Computed values

ordered Sn₀.₅Ge₀.₂₅Si₀.₂₅O₂ (Pmmm) by DFT-PBE => mean interatomic distance between tin and its 6 nearest neighbouring atoms 2.066 Å